Calculated properties

Ag(C) in 4H-SiC [No. 186] (on the 2b site with 4 Si neighbours at a mean 1.88 Å) was studied in HSE06 (remark: a further charge may be stable), where its maximum stable charge state, q_max equals 3 e and its lowest value of q among the stable charge states equals -1 e.
Within DD-RSH-CAM, Ru(Zr) in ferroelectric orthorhombic ZrO2 (remark: the carriers may be the host's own; a charge may not be stable) is found to have a maximum stable charge state, q_max of 4 e.